Simulation summary

Task: estimate the LAK with a full core hole on r2SCAN geometries result for the O atom (of those within 4 Å) whose 1s level changes most at an O vacancy (charge +2) in amorphous In-Ga-Zn-O (In:Ga:Zn = 1:3:6) (remark: such values missed their lab check; a learned potential made the glass; some sites aren't minima in HSE06; some sites include a lasting rearrangement of the glass).
Answer: O K-edge onset for O bonded to 1 In + 1 Ga + 2 Zn (σ = 0.25 Mb, 1 eV broadening, calibrated to expt. ZnO peak, avg. of 4 sites) 532.07 eV, centroid of the O K-edge X-ray absorption spectrum between 528 and 548 eV, broadened by 1 eV, aligned to the experimental peak of ZnO and averaged over 17 sites 538.52 eV, O K-edge NEXAFS centroid position over 528–548 eV, lowest among 17 sites, after broadening by 1 eV and aligning to the peak measured for ZnO 538.09 eV, centre of gravity of the oxygen K-edge X-ray absorption from 528 to 548 eV, with 1 eV broadening and the energy scale set by the measured ZnO peak, largest of 17 site values 538.97 eV, O K-edge NEXAFS centroid variability between sites (1 SD, n = 17) 0.24 eV and O K-edge XAS centroid (528–548 eV, 1 eV broadening, calibrated to the measured ZnO peak), averaged over the 3 sites bonded to 2 Ga and 1 Zn 538.60 eV